DFT results

When Hf4TlSn2 (Cmmm) is calculated with SCAN (remark: doubtful: it includes the strain energy of another functional's geometry), the energy of mixing from Hf4Tl3 and Hf4Sn3 in the P6/mmm structure is -7.378 meV/atom.